First-principles data

Sr3GeO5 in P-43m, at 10 GPa | r2SCAN+D3(BJ) | computed minimum direct energy gap 3.051 eV
TaMoVO₆ in P4₂nm, No. 102 | MACE-MPA-0 (machine-learned potential) (remark: not the ground state) | V/N 12 Å^3/atom
defect chalcopyrite ZnGa2Te4 in I-4 | PET-OMat-S (machine-learned potential) | V/N 32 Å^3/atom
Ga₂Se₂S in Cm, No. 8, under biaxial strain of -1.5% in the (100) plane | r2SCAN+D3(BJ) | lowest zone-centre optic mode frequency (negative when imaginary) 36.30 1/cm
Mn₅Sc in F-43m, No. 216 | TPSS (remark: not the ground state; doubtful: it includes the strain energy of another functional's geometry) | ΔEf 0.5 eV per atom
GaNiFeMn in F-43m, No. 216 | HSE (remark: doubtful) | ΔEf -0.1 eV per atom
RuLaRa₂O₆ in Fm-3m, No. 225 | HSE (remark: not the ground state) | ρ_calc 8.185 g/cm³ | mean nearest-neighbour distance 2.212 Å | length of lattice vector a 8.615 Å | mean distance d_avg of the 6 nearest atoms from the Ru site 1.951 Å
Sn₃GeS₂Se₆ in P3m1, No. 156, +1.2% strain applied along the [1-100] axis | HSE12 | computed minimum direct energy gap 1.269 eV
Sc₄PSe₃ in Pm-3m, No. 221 | HSE03 | lowest zone-centre optic mode frequency (negative when imaginary) 78.83 1/cm
Hf2MnRh in P4/mmm, +1.6% uniaxial strain along [110] | HSE | V/N 16 Å^3/atom
NbSc₂LiO₆ in R3, No. 146, +4.5% (0001) biaxial strain, out-of-plane dimension fixed | HSE06+BSE | binding energy Eb of the lowest-energy direct exciton 1.118 eV | spectral position of the lowest-energy bright exciton 4.491 eV | refractive index at λ = 589 nm from the Bethe–Salpeter equation 2.189
Ag₂SiSe₃ in Cmc2₁, No. 36 | GGA-PBEsol | harmonic average of the effective mass of holes over crystal directions 0.609 m₀ | Voigt–Reuss–Hill shear modulus 14.73 GPa | Young's modulus (Voigt–Reuss–Hill average) 40.48 GPa | Hill-averaged Poisson ratio 0.374 | longitudinal sound speed in the polycrystalline material 3.626 km/s
Mg₄GeSn in R-3m, No. 166 | PET-OMAD-S (machine-learned potential) | V/N 23 Å^3/atom
ZrGe in P6₃/mmc, No. 194 | r²SCAN | ρ_calc 6.338 g/cm³ | mean nearest-neighbour distance 2.784 Å | length of lattice vector a 3.822 Å | unit cell dimension c 6.787 Å | minimum distance from Zr to any other atom 2.784 Å
BaLaZnNbO6 in P1 | SevenNet-0 (machine-learned potential) (remark: without LO-TO splitting) | ω_max(Γ) 714 1/cm
SeOF₂ in Pca2₁, No. 29, pressure: 8 GPa | evGW@r2SCAN | computed minimum direct energy gap 6.393 eV
Ni₄PtFe in P2/m, No. 10 | r²SCAN | net spin moment 1.1 μB/atom
α-Sn, +0.8% strain applied along the [001] axis | HSE03 | near-Fermi-level density of states (DOS, window half-width ≈ 0.2 eV) 0.016 states/eV per atom
PbSiO₃ in Pm-3m, No. 221 | GGA-PBEsol (remark: without LO-TO splitting) | ω_max(Γ) 552 1/cm
Ba2AuCu in R3m, +2.4% uniaxial strain along [1-100] | HSE | computed energy gap 0.0 eV
Sn₂W in I4/mcm, No. 140 | r²SCAN | ΔEf 0.3 eV per atom
Cs3RbPd2TeSe3 in P1 | GGA-PBEsol (remark: doubtful) | ε(0) 11
Cd₄S₃Te in R3m, No. 160 | r2SCAN+SOC | V/N 28 Å^3/atom
Rh₃Lu₂Ge in R-3m, No. 166 | r²SCAN | ΔEf -1.0 eV per atom